DFT results

Q: What does PBEsol give for a (100) thin film of HfZrTa2Si2 (thickness ≈ 8 Å, Mo substituted for the outermost Ta)?
A: The magnetic moment is 0.12 μB/atom.

Task: estimate the HSE06 result for a (10-10) thin film of FePt2 (thickness ≈ 13 Å, Cr substituted for the outermost Fe).
Answer: calculated band gap 0.00 eV